HSE12 predicts that La4N2O3 [C2/m, no. 12] has a computed minimum direct energy gap of 3.165 eV. GW (G₀W₀@PBEsol) predicts that the (100) face of HgK2GeSe4 [I-42m, no. 121] (4.0 Å film) has a computed minimum direct energy gap of 4.391 eV.